Computed values

## MoRu₆ in C2/m, (001)-oriented surface, 11.9 Å film
r2SCAN+SOC results
work function: 4.23 eV

## AlGa₃N₂P₂ in R3m
r2SCAN+SOC results
density of states within about 0.2 eV of the Fermi level: 0.060 states/eV per atom

## SrAu2Al2 in P4/nmm, neutral Al-on-Au antisite (5-fold site), 40-atom cell, from the pure elements
HSE06 results
remark: doubtful: it includes the strain energy of another functional's geometry
defect formation energy: 0.98 eV

## La3AuGa3Ge2 in P31m, Hg substituting for Au, 1 in 6
r2SCAN+rVV10 results
density of states within about 0.4 eV of the Fermi level: 0.444 states/eV per atom

## AgAuInPd in P4₂/mmc, neutral Au-on-In antisite, 32-atom cell
BEEF-vdW results
density of states within about 0.4 eV of the Fermi level: 0.340 states/eV per atom

## GaAlNP in Pmn21, Mn substituting for Al, 25% Mn
PBEsol results
remark: doubtful: the moment doesn't fit the electron count, so bands are partly filled on this k-mesh
computed gap between filled and empty levels: 0.000 eV

## Al₆CoGe₂ in P31m, neutral Ge vacancy, 27-atom cell, from the pure elements
PBEsol results
remark: doubtful
defect formation energy: 1.41 eV

## Al₉Cu₂Pt₄ in P3m1, neutral Al vacancy (site 8 of 9), 45-atom cell, from the pure elements
MACE-MPA-0 (machine-learned potential) results
defect formation energy: 1.97 eV

## strontium trisulfide (SrS₃) in Aea2, (010)-oriented surface, 4.0 Å film
HSE06 results
surface energy: 0.29 J/m2

## laurionite-type HIOSr, (010)-oriented surface, 10.5 Å film
HISS results
computed band gap: 4.71 eV

## Au₂Cu in Pnma
r²SCAN results
density of states within about 0.4 eV of the Fermi level: 0.291 states/eV per atom

## LaNRh₂Si₂ in I4/mmm, (100)-oriented surface, 6.0 Å film
PBEsol results
work function: 3.97 eV